formula; space group; theory; remark; Y6GaB2Pb–Y6GaC2Pb mixing energy (P4/mmm endmembers as reference) [meV atom⁻¹]
Y6GaBCPb; P4mm; TPSS; doubtful: it includes the strain energy of another functional's geometry; -3.962